{"compound": "WMoSe2Te2", "space_group": "P3m1", "system": "+2.25% biaxial strain in the (0001) plane", "method": "DFT (LDA)", "mh* (harmonic average over directions) [mₑ]": 0.872}
{"compound": "tetragonal Ba2YTaO6", "space_group": "No. 123", "system": "under uniaxial strain of -2% in the [110] direction", "method": "DFT-PBEsol", "remark": "doubtful", "mh* (harmonic average over directions) [mₑ]": 0.702}
{"compound": "LiNaTa2O6", "space_group": "R3", "method": "WC", "mh* (harmonic average over directions) [mₑ]": 2.347}
{"compound": "CaFe2O4", "space_group": "I41/amd", "method": "MS2", "remark": "doubtful", "mh* (harmonic average over directions) [mₑ]": 3.679}